First-principles data

compound	system	theory	remark	Bader charge of Cu (ground state) [e]	Bader charge of Cu (with the core hole, counting its charge) [e]
bare (111)-oriented copper surface	surface Cu atom (bonded to H and 9 Cu, and to Si of the adsorbate; 0.1 Å above the adsorbate-free surface's top heavy atom) beside reacted SiH3(OH) (split into H3OSi (on Cu) and H (on Cu)), coverage 1.14 per nm²	r2SCAN on r2SCAN+rVV10 geometries	other products may be lower	0.06	0.57